Simulation summary

Crystal	Symmetry	Method	Formation energy [eV/atom]
Ge1 Hf1 V1	I4/mmm	DFT-r2SCAN	-0.7